Compound  Symmetry  Case  Method  Energy of formation [eV per atom]
rhombohedral Ca1 K2 Sc2 Te5  No. 160  -  DFT-r2SCAN  -1.52
orthorhombic Al1 Ba1 Hf1  No. 59  -  DFT-r2SCAN  -0.24
monoclinic Ga1 Hf1 N2  No. 12  -  DFT-r2SCAN  -1.25
Y2Pt2Te5  Pna21  no spin  r²SCAN+rVV10  -0.95
triclinic Bi2 Cu4 O1  No. 1  -  r²SCAN+rVV10  -0.23
monoclinic Cl2 Mo5 O14  No. 8  -  r²SCAN+rVV10  -1.96
triclinic O5 Sb1 Y2  No. 2  -  r²SCAN+rVV10  -3.07
orthorhombic Cu3 N3 Nb2 S1  No. 38  -  r²SCAN+rVV10  -0.51
monoclinic B12 C2 Si1  No. 8  -  DFT-r2SCAN  -0.07
rhombohedral Al1 Cr1 N5 Sc3  No. 160  -  DFT-r2SCAN  -1.73
tetragonal Co2 Cu3 N3 Sr2  No. 129  -  DFT-r2SCAN  -0.17
orthorhombic Al10 Ge2 O19  No. 36  -  DFT-r2SCAN  -2.96
orthorhombic C4 Nb3 Ti1  No. 65  -  DFT-r2SCAN  -0.74
trigonal Al2 Be1 N4 Sn2  No. 156  -  r²SCAN+rVV10  -0.64
monoclinic As1 B1 Ge1 O6  No. 9  -  DFT-r2SCAN  -1.76
orthorhombic Pt1 Se5 Y2  No. 55  -  r²SCAN+rVV10  -1.49
orthorhombic K1 La1 N2 Ni1  No. 64  -  DFT-r2SCAN  -0.59
monoclinic Co3 Nb1 P2  No. 11  -  r²SCAN+rVV10  -0.67
AlSi3C3N  R3m  -  DFT-r2SCAN  -0.60
triclinic Al2 Cu1 O6 Sb1  No. 2  no spin  r²SCAN+rVV10  -2.31
rhombohedral Mg1 O6 Pt1 Sr3  No. 167  -  DFT-r2SCAN  -2.50
rhombohedral Mn3 Mo4 Ti1  No. 166  -  DFT-r2SCAN  0.10
triclinic Cu3 Ni1 O6  No. 1  -  r²SCAN+U  -0.68
Mn2Ti3N5  P4/mmm  -  DFT-r2SCAN  -1.10